DFT results

rMS-RPBEl gives Al7Au2Sr3 (R-3m, rhombohedral) (remark: doubtful: it includes the strain energy of another functional's geometry) an enthalpy of formation of -0.40 eV atom⁻¹.
r2SCAN+SOC predicts that Au2KTe2Tl (P-3m1, trigonal) has an enthalpy of formation of -0.47 eV atom⁻¹.
r²SCAN gives P2SSc4Se (C2/c, monoclinic) an enthalpy of formation of -1.92 eV atom⁻¹.
r²SCAN predicts that Fe3RuY2 (P63/mmc, hexagonal) (remark: doubtful) has an enthalpy of formation of -0.10 eV atom⁻¹.
PBEsol gives Ni3CN (Cmcm) an enthalpy of formation of 0.33 eV atom⁻¹.
rev-vdW-DF2 predicts that α-titanium trichloride has an enthalpy of formation of -1.79 eV atom⁻¹. Experimentally, it has a formation enthalpy of -172.5 kcal/mol (BiI3 type, 298 K).
MS-B86bl gives Mo2CSi (P-6m2) (remark: doubtful: it includes the strain energy of another functional's geometry) an enthalpy of formation of -0.05 eV atom⁻¹.
PBEsol predicts that Sc2W2C3 (C2/m) has an enthalpy of formation of -0.50 eV atom⁻¹.
HSE06 gives In3Ga3As2Sb4 (C222) an enthalpy of formation of 0.03 eV atom⁻¹.
r²SCAN gives Sr2Ca2Pt2Pd (R3m) an enthalpy of formation of -0.76 eV atom⁻¹.
r²SCAN gives Sc2PdCu (P4/mmm) an enthalpy of formation of -0.61 eV atom⁻¹.
MACE-MPA-0 (machine-learned potential) predicts that PdPt2NiGe2 (P3m1) has an enthalpy of formation of -0.36 eV atom⁻¹.
r²SCAN gives Co5Fe2Ni5 (C2/m, monoclinic) (remark: doubtful: it includes the strain energy of another functional's geometry) an enthalpy of formation of -0.04 eV atom⁻¹.
PET-OMat-S (machine-learned potential) gives Ca2FeRu3Si2P2 (C2) an enthalpy of formation of -0.79 eV atom⁻¹.
PBEsol gives CdPb2S3 (Imm2, orthorhombic) an enthalpy of formation of -0.54 eV atom⁻¹.
HSE06 gives Au4NbTa7 (I4mm, tetragonal) an enthalpy of formation of -0.15 eV atom⁻¹.
r²SCAN gives MnIr3 (P63/mmc) (remark: not the ground state) an enthalpy of formation of -0.18 eV atom⁻¹.
WC predicts that Ti3W2Zn (P4/mmm, tetragonal) (remark: doubtful: it includes the strain energy of another functional's geometry) has an enthalpy of formation of -0.07 eV atom⁻¹.
PBEsol gives MoTa3 (P4/nmm, tetragonal) an enthalpy of formation of -0.10 eV atom⁻¹.
PET-MAD-S 1.6 (machine-learned potential) gives Zr2NbTi3Ge2Si (Amm2) an enthalpy of formation of -0.78 eV atom⁻¹.
HSE06 gives HfS2Sn (R-3m, rhombohedral) (remark: doubtful: it includes the strain energy of another functional's geometry) an enthalpy of formation of -1.16 eV atom⁻¹.
PBEsol gives Fe2InGa3Se8 (C2) an enthalpy of formation of -0.38 eV atom⁻¹.
AM05 predicts that Mg3Ni4Ti (P4/mmm, tetragonal) (remark: doubtful: it includes the strain energy of another functional's geometry) has an enthalpy of formation of -0.18 eV atom⁻¹.
vdW-DF-C09 predicts that S4Se4TiZr3 (Cm, monoclinic) (remark: doubtful: it includes the strain energy of another functional's geometry) has an enthalpy of formation of -1.54 eV atom⁻¹.
PET-OMAD-S (machine-learned potential) gives ruthenium(III) iodide (R-3, rhombohedral) (remark: doubtful: it includes the strain energy of another functional's geometry) an enthalpy of formation of -0.24 eV atom⁻¹. In experiments on RuI3 (phase not stated), the formation enthalpy is -65.7 kJ/mol (298 K).
PBEsol predicts that Au3BiSb2Sn3 (P1, triclinic) has an enthalpy of formation of -0.06 eV atom⁻¹.
PBEsol predicts that FeSb3Se4Y8 (R-3m, rhombohedral) has an enthalpy of formation of -1.28 eV atom⁻¹.
TM predicts that Mo6Ta2Ti (P-31m, trigonal) has an enthalpy of formation of -0.11 eV atom⁻¹.
SevenNet-l3i5 (machine-learned potential) predicts that Ir2PdSn4 (R-3m) has an enthalpy of formation of -0.31 eV atom⁻¹.
r2SCAN+rVV10 gives Al5P3Sb2 (Imm2, orthorhombic) (remark: doubtful: it includes the strain energy of another functional's geometry) an enthalpy of formation of -0.47 eV atom⁻¹.
r2SCAN+SOC gives Pd3Se4 (C2/m) (remark: doubtful: it includes the strain energy of another functional's geometry) an enthalpy of formation of -0.32 eV atom⁻¹.
rVV10 predicts that ZrSnPtS6 (Cm) has an enthalpy of formation of -0.86 eV atom⁻¹.